First-principles data

formula & functional & result \\
\hline
cubic SrF$_{2}$(111) deposited on cubic BAs(111)B, coincidence cell 2 & r2SCAN+rVV10 with HSE06 band edges & valence band offset ΔE$_{v}$ (positive if lower in BAs) -4.24 eV; conduction band offset ΔE$_{c}$ (positive if lower in BAs) 3.08 eV \\
C2/c Ta2O5(100) on P63/mmc InGaO3(0001) & r2SCAN+rVV10 with HSE06 band edges & valence band offset ΔE$_{v}$ (positive if lower in InGaO$_{3}$) 0.468 eV; conduction band offset ΔE$_{c}$ (positive if lower in InGaO$_{3}$) 1.86 eV \\
Fm-3m NaI(110) on P-4m2 CdZnTe2(100) [zincblende (110)], fit 2 & r2SCAN+rVV10 with HSE06 band edges & valence band offset ΔE$_{v}$ (positive if lower in CdZnTe$_{2}$) -1.47 eV; conduction band offset ΔE$_{c}$ (positive if lower in CdZnTe$_{2}$) 1.47 eV \\
R-3c AlF3(01-12) on P63mc GaN(10-10) & r2SCAN+rVV10 with HSE06 band edges & valence band offset ΔE$_{v}$ (positive if lower in GaN) -5.28 eV; conduction band offset ΔE$_{c}$ (positive if lower in GaN) 2.27 eV \\
F-43m CdTe(100) on P41212 TeO2(101) & r2SCAN+rVV10 with HSE06 band edges & valence band offset ΔE$_{v}$ (positive if lower in TeO$_{2}$) 2.11 eV; conduction band offset ΔE$_{c}$ (positive if lower in TeO$_{2}$) -0.727 eV \\
F-43m ZnTe(110) on F-43m LuNiSb(110) & r2SCAN+rVV10 with HSE06 band edges & valence band offset ΔE$_{v}$ (positive if lower in LuNiSb) -1.44 eV; conduction band offset ΔE$_{c}$ (positive if lower in LuNiSb) 0.252 eV \\
cubic Lu$_{2}$O$_{3}$(110) deposited on cubic Y$_{2}$O$_{3}$(110) & r2SCAN+rVV10 with HSE06 band edges & valence band offset ΔE$_{v}$ (positive if lower in Y$_{2}$O$_{3}$) 0.204 eV; conduction band offset ΔE$_{c}$ (positive if lower in Y$_{2}$O$_{3}$) 0.241 eV \\
cubic SrF$_{2}$(110) deposited on monoclinic ZrS$_{3}$(001), coincidence cell 2 & r2SCAN+rVV10 with HSE06 band edges & valence band offset ΔE$_{v}$ (positive if lower in ZrS$_{3}$) -2.14 eV; conduction band offset ΔE$_{c}$ (positive if lower in ZrS$_{3}$) 4.97 eV \\
trigonal BeF$_{2}$(10$\bar{1}$0) deposited on rhombohedral InBO$_{3}$(10$\bar{1}$4) & r2SCAN+rVV10 with HSE06 band edges & valence band offset ΔE$_{v}$ (positive if lower in InBO$_{3}$) -2.76 eV; conduction band offset ΔE$_{c}$ (positive if lower in InBO$_{3}$) 3.55 eV \\
tetragonal ZnF$_{2}$(110) deposited on trirutile Bi$_{2}$MgO$_{6}$(110), coincidence cell 2 & r2SCAN+rVV10 with HSE06 band edges & valence band offset ΔE$_{v}$ (positive if lower in Bi$_{2}$MgO$_{6}$) -1.03 eV; conduction band offset ΔE$_{c}$ (positive if lower in Bi$_{2}$MgO$_{6}$) 4.05 eV \\
P-3m1 ZrSe2(0001) on P-3m1 ZrS2(0001) & r2SCAN+rVV10 with HSE06 band edges & valence band offset ΔE$_{v}$ (positive if lower in ZrS$_{2}$) 1.08 eV; conduction band offset ΔE$_{c}$ (positive if lower in ZrS$_{2}$) 0.260 eV \\
tetragonal Ca$_{4}$As$_{2}$O(001) deposited on tetragonal Ca$_{4}$Sb$_{2}$O(001) & r2SCAN+rVV10 with HSE06 band edges & valence band offset ΔE$_{v}$ (positive if lower in Ca$_{4}$Sb$_{2}$O) -0.742 eV; conduction band offset ΔE$_{c}$ (positive if lower in Ca$_{4}$Sb$_{2}$O) -0.247 eV \\
rhombohedral KLuS$_{2}$(0001) deposited on rhombohedral RbLuS$_{2}$(0001), coincidence cell 2 & r2SCAN+rVV10 with HSE06 band edges & valence band offset ΔE$_{v}$ (positive if lower in RbLuS$_{2}$) -0.0444 eV; conduction band offset ΔE$_{c}$ (positive if lower in RbLuS$_{2}$) 0.00485 eV \\
cubic CdS(110) deposited on orthorhombic Sr$_{2}$SnS$_{4}$(010) & r2SCAN+rVV10 with HSE06 band edges & valence band offset ΔE$_{v}$ (positive if lower in Sr$_{2}$SnS$_{4}$) -0.178 eV; conduction band offset ΔE$_{c}$ (positive if lower in Sr$_{2}$SnS$_{4}$) -1.65 eV \\
tetragonal Na$_{2}$HgO$_{2}$(001) deposited on tetragonal BaTiO$_{3}$(110) & r2SCAN+rVV10 with HSE06 band edges & valence band offset ΔE$_{v}$ (positive if lower in BaTiO$_{3}$) 1.11 eV; conduction band offset ΔE$_{c}$ (positive if lower in BaTiO$_{3}$) 0.613 eV \\
Fm-3m BaTe(100) on P42/mmc PtS(101) & r2SCAN+rVV10 with HSE06 band edges & valence band offset ΔE$_{v}$ (positive if lower in PtS) -0.331 eV; conduction band offset ΔE$_{c}$ (positive if lower in PtS) 0.146 eV \\
orthorhombic LaScO$_{3}$(100) deposited on cubic PbTiO$_{3}$(110) & r2SCAN+rVV10 with HSE06 band edges & valence band offset ΔE$_{v}$ (positive if lower in PbTiO$_{3}$) -0.788 eV; conduction band offset ΔE$_{c}$ (positive if lower in PbTiO$_{3}$) 2.34 eV \\
cubic SrF$_{2}$(111) deposited on hexagonal CdS(0001)B, coincidence cell 3 & r2SCAN+rVV10 with HSE06 band edges & valence band offset ΔE$_{v}$ (positive if lower in CdS) -3.99 eV; conduction band offset ΔE$_{c}$ (positive if lower in CdS) 2.89 eV \\
cubic SrO(100) deposited on X$_{1}$-La$_{2}$SiO$_{5}$(100) & r2SCAN+rVV10 with HSE06 band edges & valence band offset ΔE$_{v}$ (positive if lower in La$_{2}$SiO$_{5}$) 1.20 eV; conduction band offset ΔE$_{c}$ (positive if lower in La$_{2}$SiO$_{5}$) -0.266 eV \\
orthorhombic BeSiN$_{2}$(100) deposited on monoclinic Ga$_{2}$O$_{3}$(100) & r2SCAN+rVV10 with HSE06 band edges & valence band offset ΔE$_{v}$ (positive if lower in Ga$_{2}$O$_{3}$) 1.32 eV; conduction band offset ΔE$_{c}$ (positive if lower in Ga$_{2}$O$_{3}$) 3.66 eV \\
cubic KMgF$_{3}$(100) deposited on tetragonal LaCuOS(001) & r2SCAN+rVV10 with HSE06 band edges & valence band offset ΔE$_{v}$ (positive if lower in LaCuOS) -5.04 eV; conduction band offset ΔE$_{c}$ (positive if lower in LaCuOS) 1.90 eV \\
cubic BaS(100) deposited on tetragonal PdS(001) & r2SCAN+rVV10 with HSE06 band edges & valence band offset ΔE$_{v}$ (positive if lower in PdS) -0.307 eV; conduction band offset ΔE$_{c}$ (positive if lower in PdS) 1.88 eV \\
β-PbF$_{2}$(111) deposited on trigonal PtS$_{2}$(0001) & r2SCAN+rVV10 with HSE06 band edges & valence band offset ΔE$_{v}$ (positive if lower in PtS$_{2}$) -1.53 eV; conduction band offset ΔE$_{c}$ (positive if lower in PtS$_{2}$) 2.70 eV \\
cubic CdS(110) deposited on monoclinic BiScO$_{3}$(010) & r2SCAN+rVV10 with HSE06 band edges & valence band offset ΔE$_{v}$ (positive if lower in BiScO$_{3}$) 0.507 eV; conduction band offset ΔE$_{c}$ (positive if lower in BiScO$_{3}$) -0.969 eV \\
tetragonal MgF$_{2}$(100) deposited on cubic SnTe(100) & r2SCAN+rVV10 with HSE06 band edges & valence band offset ΔE$_{v}$ (positive if lower in SnTe) -7.27 eV; conduction band offset ΔE$_{c}$ (positive if lower in SnTe) 2.10 eV \\
orthorhombic CaZrO$_{3}$(010) deposited on orthorhombic Sr$_{3}$Sn$_{2}$O$_{7}$(100) & r2SCAN+rVV10 with HSE06 band edges & valence band offset ΔE$_{v}$ (positive if lower in Sr$_{3}$Sn$_{2}$O$_{7}$) -0.0312 eV; conduction band offset ΔE$_{c}$ (positive if lower in Sr$_{3}$Sn$_{2}$O$_{7}$) 1.47 eV \\
Fm-3m Li2Te(111) on R-3m B6O(10-11), fit 2 & r2SCAN+rVV10 with HSE06 band edges & valence band offset ΔE$_{v}$ (positive if lower in B$_{6}$O) 0.0853 eV; conduction band offset ΔE$_{c}$ (positive if lower in B$_{6}$O) 0.201 eV \\
cubic ZnGa$_{2}$O$_{4}$(100) deposited on cubic CoCr$_{2}$O$_{4}$(100) & r2SCAN+rVV10 with HSE06 band edges & valence band offset ΔE$_{v}$ (positive if lower in CoCr$_{2}$O$_{4}$) -1.56 eV; conduction band offset ΔE$_{c}$ (positive if lower in CoCr$_{2}$O$_{4}$) -0.992 eV \\
cubic SrTiO$_{3}$(100) deposited on zinc-blende ZnTe(100) & r2SCAN+rVV10 with HSE06 band edges & valence band offset ΔE$_{v}$ (positive if lower in ZnTe) -2.08 eV; conduction band offset ΔE$_{c}$ (positive if lower in ZnTe) -0.783 eV \\
cubic SrCl$_{2}$(111) deposited on rhombohedral InGaZnO$_{4}$(11$\bar{2}$0) & r2SCAN+rVV10 with HSE06 band edges & valence band offset ΔE$_{v}$ (positive if lower in InGaZnO$_{4}$) -0.428 eV; conduction band offset ΔE$_{c}$ (positive if lower in InGaZnO$_{4}$) 3.23 eV \\
rhombohedral ZnPtF$_{6}$(01$\bar{1}$2) deposited on rhombohedral ZnPdF$_{6}$(01$\bar{1}$2) & r2SCAN+rVV10 with HSE06 band edges & valence band offset ΔE$_{v}$ (positive if lower in ZnPdF$_{6}$) 0.814 eV; conduction band offset ΔE$_{c}$ (positive if lower in ZnPdF$_{6}$) 1.18 eV \\
perovskite YScO$_{3}$(001) deposited on spinel Co$_{3}$O$_{4}$(110) & r2SCAN+rVV10 with HSE06 band edges & valence band offset ΔE$_{v}$ (positive if lower in Co$_{3}$O$_{4}$) -0.997 eV; conduction band offset ΔE$_{c}$ (positive if lower in Co$_{3}$O$_{4}$) 2.11 eV \\